{"formula": "nitinol", "sg": "Pnma, No. 62", "xc": "r2SCAN", "mean Bader basin volume (Ti) [Å³]": 10.3, "mean Bader basin volume (Ni) [Å³]": 16.4}
{"formula": "potassium hexachlororuthenate(IV)", "sg": "C2/m, No. 12", "xc": "r²SCAN+rVV10", "mean Bader basin volume (K) [Å³]": 20.9, "mean Bader basin volume (Ru) [Å³]": 12.4, "mean Bader basin volume (Cl) [Å³]": 28.4}
{"formula": "InGaP2S8", "sg": "P222, No. 16", "xc": "r²SCAN+rVV10", "mean Bader basin volume (In) [Å³]": 20.3, "mean Bader basin volume (Ga) [Å³]": 12.4, "mean Bader basin volume (P) [Å³]": 10.8, "mean Bader basin volume (S) [Å³]": 32.8}
{"formula": "Sr2Au3Bi", "sg": "Fmmm, No. 69", "xc": "r2SCAN", "mean Bader basin volume (Sr) [Å³]": 19.7, "mean Bader basin volume (Au) [Å³]": 30.4, "mean Bader basin volume (Bi) [Å³]": 36.0}
{"formula": "Sr2HfRuO6", "sg": "Fm-3m, No. 225", "xc": "r2SCAN", "mean Bader basin volume (Sr) [Å³]": 16.4, "mean Bader basin volume (Hf) [Å³]": 9.5, "mean Bader basin volume (Ru) [Å³]": 10.2, "mean Bader basin volume (O) [Å³]": 12.9}
{"formula": "Cr5Ga", "sg": "Cmmm", "xc": "r2SCAN", "mean Bader basin volume (Cr) [Å³]": 12.8, "mean Bader basin volume (Ga) [Å³]": 15.4}
{"formula": "CaPt2Sn2", "sg": "P4/nmm, No. 129", "xc": "r2SCAN", "mean Bader basin volume (Ca) [Å³]": 14.9, "mean Bader basin volume (Pt) [Å³]": 27.4, "mean Bader basin volume (Sn) [Å³]": 21.0}
{"formula": "Ti5Fe4Ir", "sg": "P4/mmm, No. 123", "xc": "r2SCAN", "mean Bader basin volume (Ti) [Å³]": 9.8, "mean Bader basin volume (Fe) [Å³]": 16.7, "mean Bader basin volume (Ir) [Å³]": 21.1}